DFT results

PET-MAD-S 1.6 (machine-learned potential) predicts that rhombohedral NaLuTe<sub>2</sub> (R-3m) has an elastic modulus C<sub>44</sub> of 18.32 GPa, a maximum zone-centre phonon frequency ω<sub>max</sub> of the modelled cell of 149.2 cm⁻¹, a Voigt-Reuss-Hill Poisson ratio ν<sub>VRH</sub> of 0.239, a longitudinal sound speed in the polycrystalline material of 3.138 km/s, an aggregate shear-wave velocity V<sub>S</sub> of 1.837 km/s and a Θ<sub>D</sub> (elastic) of 194.8 K.